| Crystal | Symmetry | Method | Elastic Debye temperature [K] |
|---|---|---|---|
| Co2Ni2Cu3Pd | Pmm2 | SevenNet-l3i5 (machine-learned potential) | 385.9 |
| AlGaAs2 | P4/mmm | GFN1-xTB (tight binding) | 285.9 |